crystal  symmetry  case  method  remark  isotropic ³³S hyperfine coupling a [MHz]  axial ³³S hyperfine coupling b (A∥ = a + 2b) [MHz]
wurtzite aluminum nitride  -  complex of a substitutional boron impurity at the aluminum site and a substitutional sulfur impurity at the nitrogen site (BAl–SN), charge 0, spin 1/2, about Cs symmetry, nucleus: S with 3 Al at 2.18 to 2.21 Å, part of the defect, 2.52 Å from the atom with the most spin  HSE06  this charge is never the stable one; the isotropic part lacks core polarization  0.74  0.23
wurtzite gallium nitride  No. 186  complex of a substitutional sulfur impurity at the nitrogen site and a gallium vacancy defect (SN–VGa), charge -1, spin 1/2, about C1 symmetry, nucleus: S with 3 Ga at 2.24 to 2.27 Å, part of the defect, 3.08 Å from the atom with the most spin  PBEsol on HSE06 geometries  the isotropic part lacks core polarization  -2.39  1.60
diamond cubic Si  Fd-3m  Pt on Si's site next to S on Si's site, charge +1, spin 1/2, about C1 symmetry, nucleus: S with 3 Si at 2.33 Å and 1 Pt at 2.45 Å, part of the defect, 2.45 Å from the atom with the most spin  PBEsol on HSE06 geometries  rough, as it's sensitive to the k-mesh; the isotropic part lacks core polarization  33.0  -0.47
zincblende gallium arsenide  -  complex of a gallium-on-arsenic antisite and a substitutional sulfur impurity at the arsenic site (GaAs–SAs), charge +1, spin 1, about Cs symmetry, nucleus: S with 4 Ga at 2.44 to 2.50 Å, part of the defect, 4.03 Å from the atom with the most spin  r²SCAN on HSE06 geometries  the ground state is unsure; the isotropic part lacks core polarization  -0.34  0.24
alpha-quartz silica  No. 154  complex of a substitutional fluorine impurity at the oxygen site and a substitutional sulfur impurity at the oxygen site (FO–SO), charge 0, spin 1/2, about C1 symmetry, nucleus: S with 2 Si at 2.07 to 2.11 Å, part of the defect, 2.11 Å from the atom with the most spin  HSE06  this charge is never the stable one; the isotropic part lacks core polarization  10.5  15.9
diamond-cubic germanium  -  sulfur–vacancy pair (SGe–VGe), at the measured lattice, charge +1, spin 1/2, about Cs symmetry, nucleus: S with 3 Ge at 2.41 Å, part of the defect, 3.95 Å from the atom with the most spin  DD-PBE0 on HSE06 geometries  probably depends on the cell's size; sensitive to the k-mesh; the isotropic part lacks core polarization  -0.44  0.18